First-principles data

Formula  System  Method  Remark  Substitutional energy [eV]
2H-niobium disulphide  chlorine incorporated on the sulfur sublattice (ClS), 1 in 16  HSE06+D3(BJ)  doubtful: it includes the strain energy of another functional's geometry  -0.89